DFT results

substrate-free ultrathin film of anatase-type TiO2 (parent space group I41/amd, (101) orientation, 6 cation layers), 2×1 cell, bare, doped with 1 N for O and 1 F for O per 39 Å² cell, dopants in the outermost cation layer by r2SCAN+rVV10 (remark: not checked against measurements) => average cation coordination of N 3, mean N bond distance 1.900 angstrom, mean Bader charge qB of nitrogen -1.33 e, average cation coordination of F 2, mean F bond distance 2.030 angstrom, mean Bader charge qB of fluorine -0.72 e